DFT results

SiO2(101) (α-cristobalite, 4.9 single silanols/nm²), band of the Si-O stretch of OH bonded to Si (mixed with the bend of OH bonded to Si; motion of the slab's own bonds; 8 modes per cell) at the reacting site before the step In-O-H* + HfCl4 → In-O-HfCl3* + HCl (earlier: InMe3 binds at O-H and loses Me as CH4, then H2O replaces the grafted group's Me with OH, releasing CH4 (twice)), in-plane cell area of 1.6 nm² by PBEsol (remark: not checked against measurements) → infrared intensity (per cell, field normal to the surface) 410 km/mol
β-Si3N4(0001) with 6.0 NH2 and 6.0 NH per nm², band of the bend of NH bonded to two B and Si (the higher in wavenumber of 2 such; one mode per cell) at the reacting site after the step N-H* + B2H6 → N-B2H5* + H2, 1.5 nm² cell by PBEsol (remark: not checked against measurements; the product may have lower forms) → infrared intensity (per cell, field normal to the surface) 39 km/mol